Computed values

DD-PBE0 run on an O vacancy holding one H in amorphous In-Ga-Sn oxide (In:Ga:Sn = 1:1:1), mean over sites (remark: a learned potential made the glass; not checked against measurements) finished: vacancy-filling energy per H relative to H2 gas, with charge 0 empty and +1 filled and the Fermi energy at the conduction-band minimum (negative if favorable) = 0.07 eV, vacancy-filling energy per H relative to H2 gas, with charge +2 empty and +1 filled and the Fermi energy at the conduction-band minimum (negative if favorable) = -0.53 eV